Computed values

crystal	symmetry	case	method	calculated band-gap energy [eV]	experimental value
BrSSb	Pnma, orthorhombic	using the r2SCAN-rVV10 relaxed structure	r2SCAN with spin-orbit coupling	1.90	optical gap 2.2 eV (approximate, light absorption)